HfV6Ge6 in P6/mmm, No. 191, (10-11) surface, 3.9 Å thin film by HSE06 → theoretical Eg 0.0 eV
Pd13Ag3 in Amm2, Au substituting for Pd (site 5 of 7), 1 in 26 by PBEsol → D(E) averaged from about 0.4 eV below to about 0.4 eV above EF 1.372 states/eV per atom
Co5In2Ni in Cm, No. 8 by HSE06 → theoretical Eg 0.0 eV
Rb2PdH4 in P4_2/mnm, No. 136, (100) surface, 14.5 Å thin film by r2SCAN → surface energy γ 0.2 J m-2
AuCu3 in P6_3/mmc, No. 194, neutral Cu antisite on the Au site (Cu_Au), supercell of 24 atoms by r2SCAN → average outward relaxation of the first-neighbor shell around the defect -0.060 Å, displacement d_max of the most displaced host atom 0.065 Å
Lu2Cu2O5 in C2/m, No. 12 by MACE-MPA-0 (machine-learned potential) → Debye temperature derived from elastic moduli 359.8 K
Mo2C in Pnnm, No. 58 by HSE06 (remark: doubtful: it includes the strain energy of another functional's geometry) → formation energy from the elements -0.1 eV atom⁻¹; vs experimental value: Mo2C (β, hexagonal, P63/mmc): formation enthalpy = -46 kJ/mol, or -0.159 eV/atom (298 K)
MgZnS2 in Pmn2_1, No. 31, Al incorporated on the Zn sublattice (Al_Zn), on 1 of 16 sublattice sites by HSE06 (remark: doubtful) → cell spin magnetic moment 1 Bohr magnetons
Hf2Rh in Fd-3m, neutral Hf-on-Rh antisite, 24-atom cell by r²SCAN+SOC → D(E) averaged from about 0.4 eV below to about 0.4 eV above EF 0.797 states/eV per atom
BaLa2SnO6 in P2_1/c, No. 14, (001) surface, 17.4 Å thin film by r2SCAN → E_vac − E_VBM 4.0 eV
Ta3W2C5 in Immm, No. 71, (010) surface, 8.8 Å thin film by HSE06 (remark: doubtful: it includes the strain energy of another functional's geometry) → surface energy γ 1.4 J m-2
Ag3SbS2Se2 in C2, Te substituting for S, 1 in 8 by r²SCAN+SOC (remark: doubtful: it includes the strain energy of another functional's geometry) → substitutional energy 0.4 eV